Compound	Symmetry	Theory	Mean distance d_avg of the 9 nearest atoms from the K site [angstrom]
potassium silanide (KSiH3)	P21/m	DFT (r2SCAN)	2.852